First-principles data

[rev-vdW-DF2//r²SCAN+rVV10] silicon (100)-(2×1) with a single chlorine on each dimer atom, etch step Cl2(g) → Cl (near the surface, with no covalent bond to it) + Cl (on a further Si), with none of the surface's bonds parted (the first reaction of Cl2 near the Si-Ge back bond of (*Ge)SiCl3; once the site has reacted with 2 Cl2; Ge in place of two of the site's Si neighbours), simulation cell with a 1.18 nm² cross-section parallel to the surface (remark: r2SCAN+rVV10 missed its lab check on barriers; a higher saddle may lie on the way; another bond may react more easily; includes the strain of a crowded layer; the product is barely a minimum): reverse activation energy = -0.03 eV
[RPBE//r²SCAN+rVV10] α-cristobalite SiO2(101) with 4.9 single silanols per nm², etch step (*O)3Ti(OH) + HF(g) → (*O)3TiF + H2O(g) (HF replacing OH; Ti in place of the reacting Si atom), 1.63 nm² cell (remark: r2SCAN+rVV10 missed its lab check on barriers; a higher saddle may lie on the way; the saddle covers only a later part of the step; the saddle covers only part of the step): backward activation energy Ea,b (adsorbed products as reference) = 0.33 eV